Calculations on BeNa2GeS4 in I-4 with r²SCAN yield a calculated band gap Eg of 3.3 eV.
With r²SCAN, we obtain for CaSn2Se3 in P-3m1, no. 164 a calculated band gap Eg of 0.5 eV.
Calculations on CaBi3Fe3TiO12 in R3, no. 146 (in the unit cell of SrBi3Fe3TiO12) with PBEsol yield a calculated band gap Eg of 0.0 eV.
Calculations on C28H30O2S2 in P-1, no. 2 (at p = 4 GPa) with LDA yield a calculated band gap Eg of 0.4 eV.
Calculations on RhAu3Cu4 in I4/mmm with HSE06 yield a calculated band gap Eg of 0.0 eV.
Calculations on C3H12AlN in R3m (+3.6% biaxial strain in the (11-20) plane, other dimensions held) with LDA yield a calculated band gap Eg of 5.0 eV.
With r²SCAN, we obtain for WMo7 in Fm-3m, no. 225 a calculated band gap Eg of 0.0 eV.
With HSE06, we obtain for Ca2PdAu3In2 in P3m1 (at 1 GPa) a calculated band gap Eg of 0.0 eV.
Calculations on Ti5Co6Cu in Immm, no. 71 ([001] axis strained uniaxially by +1.5%) with HSE06 yield a calculated band gap Eg of 0.0 eV.
With PBEsol, we obtain for TiTa2Mo5 in I4/mmm, no. 139 (+1.6% strain along the [110] axis, no transverse cell relaxation) a calculated band gap Eg of 0.0 eV.
In experiments on unstrained SnO2 (rutile, P42/mnm), the band gap is 3.6 eV (single crystal). With HSE06, we obtain for SnO2 in Fd-3m, no. 227 ([110] axis strained uniaxially by -1.2%) a calculated band gap Eg of 3.7 eV.
With HSE06, we obtain for Co3Au3Sn2 in P-4m2 a calculated band gap Eg of 0.0 eV.